First-principles data

compound, symmetry, case, functional, remark, result
MgZn4Se5, No. 119, under biaxial strain of -4.5% in the (001) plane, r2SCAN, -, lowest q = 0 optical phonon frequency ν_opt (minus sign if imaginary) 44.64 cm^-1; average ε∞ 5.937; zero-frequency electronic refractive index (directional average) 2.437; birefringence Δn (ne − no) 0.040
HfMoC2, P63/mmc, -, SG4, -, volume per atom 10.9 Å3/atom
Zn3TeN4, No. 121, -, r2SCAN, -, me* 0.10 m₀
Ti2NiGa, No. 123, at the lattice parameters of Sc2NiGa, r2SCAN, -, density of states N(E) averaged over approximately EF ± 0.2 eV 0.821 states/eV per atom; Fermi-surface average of vF 2.492 10⁵ m/s; spin polarization near the Fermi level 14.53 %; maximum local spin moment 0.739 Bohr magnetons; direction-averaged ωp 3.314 eV; ab-plane unscreened plasma frequency 3.579 eV
Mn7Al2, P-3m1, -, PBEsol, doubtful, density of states N(E) averaged over approximately EF ± 0.2 eV 1.014 states/eV per atom; spin polarization near the Fermi level 79.16 %; polycrystalline shear modulus in the Voigt-Reuss-Hill approximation 108.0 GPa; Young's modulus (Voigt–Reuss–Hill average) 270.5 GPa; elastic constant C11 339.4 GPa; elastic constant C12 99.80 GPa
K5AuO2S, P4/mmm, -, HSE06, -, ρ_calc 3.031 g/cc; average nearest-neighbor distance ⟨dNN⟩ 2.505 Å; cell length a 5.245 Å; lattice constant c 9.091 Å; average distance from the S site to its 12 nearest neighbors 3.522 Å
InAl4SbAs4, No. 160, under biaxial strain of -1% in the (11-20) plane, PET-OMAD-S (machine-learned potential), -, volume per atom 24.8 Å3/atom
TiSi4C5, I-4, -, WC, -, calculated VBM–CBM gap 1.80 eV
BaSiTeO6, No. 188, -, PBEsol, without LO-TO splitting, highest phonon wavenumber at q = 0 (without LO–TO splitting) 789 cm^-1
ZnAg5, No. 123, -, LDA, -, elastic constant C33 150.2 GPa; elastic constant C44 70.26 GPa; Poisson's ratio from the Hill-averaged bulk and shear moduli 0.380; polycrystalline longitudinal sound velocity 4.130 km/s; vt (polycrystal) 1.818 km/s; Debye temperature from elastic constants 244.5 K
BiSbTe2I2, No. 6, -, HSE06+D3(BJ), -, volume per atom 34.7 Å3/atom
LiSc2NbO6, No. 146, -, DD-r2SCANH, -, calculated VBM–CBM gap 6.35 eV
YNbN2, No. 194, under biaxial strain of +4.5% in the (0001) plane, HISS, -, calculated lowest direct band-gap energy E_dir 1.125 eV; ΔE vs. the undeformed cell 82.33 meV per atom; ⟨σ∥⟩ (tension positive) 23.03 GPa
FrPtClF5, No. 8, -, r2SCAN, -, vt (polycrystal) 0.820 km/s; Debye temperature from elastic constants 99.33 K
NbPt2, Immm, -, r2SCAN, -, electron-phonon resistivity at 300 K 12.3 μΩ-cm
CoPt8, No. 139, under biaxial strain of -0.75% in the (001) plane, r2SCAN+rVV10, -, volume per atom 14.7 Å3/atom